Computed values

Formula; Symmetry; Case; Method; Work function [eV]
hexagonal CuNi (11-20); P-6m2; 7.4 Å film; DFT (PBE); 4.47